DFT results

compound & symmetry & theory & result \\
\hline
cubic Ge3As4 & #215 & r2SCAN meta-GGA & average Bader volume per Ge atom 19.9 Å^3; average Bader volume per As atom 25.8 Å^3 \\
orthorhombic SnCa7Ge2N2 & #65 & r2SCAN meta-GGA & ⟨ε2^inter⟩ (800–2500 nm) 5.7 \\